| Compound | Symmetry | System | Functional | Remark | Result |
|---|---|---|---|---|---|
| reaction Ti(CH3CH(CH3)O)4(NH3)* → Ti(CH3CH(CH3)O)3(NH3)* + CH3CH(CH3)O* on N/Ti-terminated TiN(100) | - | - | r2SCAN+rVV10//rev-vdW-DF2 | the same calculation in rev-vdW-DF2 missed its lab check | E_a from the adsorbed reactant 1.22 eV |
| HCHO* → CH₂* + O* on the Al-terminated θ-CuAl₂(001) surface | - | - | optB88-vdW//rev-vdW-DF2 | the same calculation in rev-vdW-DF2 missed its lab check | E_a from the adsorbed reactant 0.61 eV; transition-state level on the energy profile, with the gas-phase reactant as zero -2.02 eV |
| hydrogen-terminated Si(001)-2×1 surface, in-plane strain −3.0% (positive = tensile) | - | reaction H* + H* → H2(g) (recombinative desorption) at the two atoms of one dimer (Si-H and Si-H), in-plane supercell area 2.22 nm² | r2SCAN+rVV10 | - | transition-state interatomic distance of the H–H bond made in the reaction 0.99 Å; TS bond length of the shorter of the two Si–H bonds that are cleaved 1.67 Å; R(Si-H) in the transition-state geometry, longer of the two bonds broken 2.10 Å; lower bound on ν‡ (imaginary mode, absolute value) 924 cm-1 |
| the gas-phase dissociation BHMeCl⁺ → BHCl⁺ + CH3 | - | - | ωB97M-V//ωB97X-D3(BJ) | not checked against measurements | energy change on dissociation at 0 K 1.37 eV |
| bulk GaF3 | R-3c | etch reaction GaF3(s) + CH3OH(g) → GaF2(OCH3)(g) + HF(g) | RPBE//r2SCAN+rVV10 | only r2SCAN+rVV10 has a lab check's verdict | ΔE_rxn per atom removed (overall reaction) 1.39 eV |
| theta-Al₂O₃ | C2/m, no. 12 | N-vacancy pair (NO–VAl), charge-state-specific ground-state geometry | DD-r2SCAN | not checked against measurements | relaxation volume of the defect with charge 0 2.5 Å³ |
| amorphous InGaZnO4 | - | O atom (bonded to 1 In and 2 Ga; 2.30 Å from the defect) at interstitial H (charge -1; as a hydroxyl; nearest metals Ga at 2.4 Å, Ga at 2.5 Å, Zn at 2.8 Å, Ga at 2.9 Å and Ga at 3.1 Å) | HSE06 on r2SCAN geometries | such values missed their lab check; a learned potential made the glass; metals trap two of the electrons, and in HSE06 such forms are almost never as stable as charge +1 | electric quadrupole coupling constant C_Q of the O-17 nucleus 4.60 MHz |
| amorphous HfO2 with 6.7 OH per nm² | - | O atom (bonded to H and C; donating an H bond to O) of intact adsorbed acetic acid, coverage 0.84 per nm² | r2SCAN ΔSCF on r2SCAN+rVV10 geometries | its lab check passed, but had no case like this; one small patch, and a learned potential made the glass | O 1s binding energy (referenced to the vacuum level of the adsorbate-free surface, calibrated to one measured line) 538.24 eV; XPS chemical shift of O 1s from the substrate component 3.89 eV; O 1s initial-state shift vs. the substrate line 2.51 eV; screening component of the substrate-referenced oxygen 1s binding-energy shift 1.38 eV |